Ba2GaNbO6 (space group Fm-3m) | r²SCAN | Ba phonon band center 120 cm^-1 | Ga phonon band center 205 cm^-1 | Nb phonon band center 259 cm^-1 | O phonon band center 397 cm^-1
ZnNiF4 (space group Cmmm) | r2SCAN+U and HSE06 | optical dielectric constant 2.37 | ionic dielectric constant ε_ion 3.55 | optical refractive index 1.54 | n_max − n_min 0.039 | sub-bandgap reflectance 0.045 | electronic polarizability α_e 5.09 Å³ per formula unit
Ti5CuSb2 (space group I4/mcm) | r²SCAN | 298 K rms displacement ⟨u_c²⟩^(1/2) of titanium atoms 0.082 angstrom | rms displacement of Ti perpendicular to c at 298 K 0.080 angstrom | 298 K rms displacement ⟨u_c²⟩^(1/2) of copper atoms 0.075 angstrom | rms displacement of Cu perpendicular to c at 298 K 0.087 angstrom | 298 K rms displacement ⟨u_c²⟩^(1/2) of antimony atoms 0.083 angstrom | rms displacement of Sb perpendicular to c at 298 K 0.068 angstrom
NiAsO4 (space group I4_1md) | r2SCAN+U | phonon cut-off frequency ν_max 787 cm^-1 | maximum ω_LO(Γ) 777 cm^-1 | arithmetic mean of the phonon frequencies 426 cm^-1 | first-moment Debye temperature 818 K | largest phonon band gap 52 cm^-1 | vibrational zero-point energy 79.3 meV/atom